Computed values

Task: estimate the PET-OMat-S (machine-learned potential) result for MoCr<sub>2</sub>Si<sub>6</sub> (C222) (+1% biaxial strain in the (001) plane, other dimensions held).
Answer: energy relative to the unstrained cell 3.532 meV/atom and mean in-plane stress, positive in tension 4.382 GPa

Q: What does r2SCAN+rVV10 give for W<sub>4</sub>S<sub>3</sub>Se<sub>2</sub>Te<sub>3</sub> (Pm) (+3% biaxial strain in the (001) plane, other dimensions held) (remark: doubtful: two programs disagree under rev-vdW-DF2)?
A: The energy relative to the unstrained cell is 27.23 meV/atom.

Task: estimate the revPBE result for a sheet of PbSnO2 (+1.5% uniaxial strain along a shortest lattice vector).
Answer: energy relative to the unstrained cell -0.002 meV/atom and uniaxial stress, positive in tension -0.004 N/m

Task: estimate the PET-MAD-S 1.6 (machine-learned potential) result for BaAlSiH (P3m1) (-2.4% biaxial strain in the (0001) plane).
Answer: energy relative to the unstrained cell 10.13 meV/atom and mean in-plane stress, positive in tension -3.321 GPa

Q: What does DFT-PBEsol give for PdPtSi<sub>2</sub> (P2<sub>1</sub>/m) (-1.5% uniaxial strain along [010])?
A: The energy relative to the unstrained cell is 1.255 meV/atom and the uniaxial stress, positive in tension is -1.570 GPa.

Task: estimate the DFT-PBE result for Ba2In2O5 (Ima2) (+0.5% uniaxial strain along [001]).
Answer: energy relative to the unstrained cell 0.123 meV/atom and uniaxial stress, positive in tension 0.543 GPa

Q: What does GFN1-xTB (tight binding) give for InGa<sub>2</sub>P<sub>3</sub> (I-4m2) (-1.2% uniaxial strain along [100])?
A: The energy relative to the unstrained cell is 1.022 meV/atom and the uniaxial stress, positive in tension is -1.172 GPa.

Task: estimate the PET-OMat-S (machine-learned potential) result for Fe<sub>5</sub>Ni (C2/m) (+1.2% uniaxial strain along [010]).
Answer: energy relative to the unstrained cell 0.404 meV/atom and uniaxial stress, positive in tension 0.915 GPa

Task: estimate the DFT-PBEsol result for TaNbW5Mo (R3m) (-1.6% biaxial strain in the (0001) plane).
Answer: energy relative to the unstrained cell 11.93 meV/atom and mean in-plane stress, positive in tension -7.461 GPa

Q: What does DFT-PBEsol give for NiAuIn<sub>2</sub> (P2/m) (+0.75% biaxial strain in the (100) plane) (remark: doubtful)?
A: The energy relative to the unstrained cell is 0.576 meV/atom.

Q: What does DFT-PBE give for Ga<sub>5</sub>AlSb<sub>6</sub> (C222) (-3% biaxial strain in the (001) plane)?
A: The energy relative to the unstrained cell is 14.24 meV/atom and the mean in-plane stress, positive in tension is -2.569 GPa.

Q: What does DFT-PBE give for ZnSiO<sub>3</sub> (zinc metasilicate) (C2/m) (+3% uniaxial strain along [010], other dimensions held)?
A: The energy relative to the unstrained cell is 8.010 meV/atom and the uniaxial stress, positive in tension is 8.838 GPa.

Task: estimate the r2SCAN+rVV10 result for 2H-tungsten diselenide (-1.5% biaxial strain in the (0001) plane).
Answer: energy relative to the unstrained cell 7.311 meV/atom and mean in-plane stress, positive in tension -3.829 GPa

Q: What does WC give for SiO<sub>2</sub> (silica) (Ima2) (-1% biaxial strain in the (001) plane)?
A: The energy relative to the unstrained cell is 1.356 meV/atom and the mean in-plane stress, positive in tension is -1.200 GPa.

Q: What does DFT-PBEsol give for SnO2 (C2) (+1% biaxial strain in the (001) plane)?
A: The energy relative to the unstrained cell is 0.304 meV/atom and the mean in-plane stress, positive in tension is 0.296 GPa.

Task: estimate the MACE-MPA-0 (machine-learned potential) result for Mn<sub>3</sub>Ag<sub>2</sub>Cu<sub>5</sub> (P4/mmm) (+1.6% biaxial strain in the (001) plane).
Answer: energy relative to the unstrained cell 0.149 meV/atom and mean in-plane stress, positive in tension 0.063 GPa

Q: What does PET-OMat-S (machine-learned potential) give for a 2D sheet of ordered W<sub>0.5</sub>Mo<sub>0.5</sub>S<sub>2</sub> (+3% uniaxial strain in its plane, at right angles to a shortest lattice vector, other dimensions held)?
A: The energy relative to the unstrained cell is 10.03 meV/atom and the uniaxial stress, positive in tension is 3.571 N/m.

Task: estimate the GFN1-xTB (tight binding) result for ordered CoGe<sub>0.25</sub>Si<sub>0.75</sub> (P2<sub>1</sub>) (+1.2% uniaxial strain along [010]).
Answer: energy relative to the unstrained cell 0.479 meV/atom and uniaxial stress, positive in tension 1.206 GPa

Task: estimate the GFN1-xTB (tight binding) result for anatase TiO2 (I41/amd) (+2% biaxial strain in the (001) plane).
Answer: energy relative to the unstrained cell 5.226 meV/atom and mean in-plane stress, positive in tension 4.080 GPa

Task: estimate the PET-OMAD-S (machine-learned potential) result for rutile tungsten dioxide (+2.4% biaxial strain in the (001) plane, other dimensions held).
Answer: energy relative to the unstrained cell 26.27 meV/atom and mean in-plane stress, positive in tension 15.49 GPa

Q: What does PW91 give for B<sub>2</sub>AsSb (P3m1) (-0.8% biaxial strain in the (0001) plane)?
A: The energy relative to the unstrained cell is 1.925 meV/atom and the mean in-plane stress, positive in tension is -2.410 GPa.

Q: What does DFT (r2SCAN) give for ordered K₀.₅Rb₁.₅NiO₂ (#38) ((001)-plane biaxial strain: +1.2%) (remark: doubtful: it includes the strain energy of another functional's geometry)?
A: The energy relative to the unstrained cell is 4.508 meV/atom.

Q: What does GFN1-xTB (tight binding) give for In7P5As2 (R3m) (+0.5% biaxial strain in the (0001) plane)?
A: The energy relative to the unstrained cell is 0.447 meV/atom and the mean in-plane stress, positive in tension is 0.532 GPa.

Task: estimate the DFT-PBEsol result for LaScFe<sub>4</sub> (F-43m) (+3% uniaxial strain along [001], other dimensions held) (remark: doubtful).
Answer: energy relative to the unstrained cell 5.027 meV/atom